RbNaHfF6 [Cmcm] by DFT (r2SCAN) -> V/N 16.8 Å^3/atom
La5IrPb3 [P6_3/mcm] by DFT (r2SCAN) -> V/N 32.8 Å^3/atom